DFT results

We ran r²SCAN on B2 RhAl (at 1.5 GPa) and found that its phonon-limited resistivity at 300 K is 4.1 μΩ cm.